Calculated properties

When the reaction B-N + NH3 → B-NH2 + H-N of one molecule with one B-N bond in trigonally bonded (sp²) a-BN (at one 1.5 Å bond picked as typical, with the attacked B bonded to 3 N, and the leaving N to 3 B at angles of 114° and 115° to the bond, at the transition state) is calculated with r2SCAN+rVV10 (remark: the glass is a bond-switching model; the highest of 2 saddles), the imaginary frequency (rest of the glass fixed) is 1074 cm⁻¹, the B···N separation of the attacked centre and the leaving atom is 3.19 Å, the distance between the attacked B and the N of the molecule is 1.43 Å, the separation between the incoming molecule's N and the transferred H is 1.25 Å and the separation between the departing nitrogen and the hydrogen being transferred is 1.38 Å. When the reaction Si-H + CH3OH → Si-OCH3 + H2 of one molecule with one Si-H bond in SiN:H (amorphous, H content 20 at.%, model Si44N62H26) (at one 1.48 Å bond picked for a low transition state, with the attacked Si bonded to 1 H and 3 N, and the leaving H to 1 Si, at the transition state) is calculated with r2SCAN+rVV10 (remark: the glass is a bond-switching model), the imaginary frequency (rest of the glass fixed) is 914 cm⁻¹, the Si···H separation of the attacked centre and the leaving atom is 1.81 Å, the distance between the attacked Si and the O of the molecule is 1.80 Å, the separation between the incoming molecule's O and the transferred H is 1.10 Å and the H(leaving)–H(transferred) distance is 1.21 Å.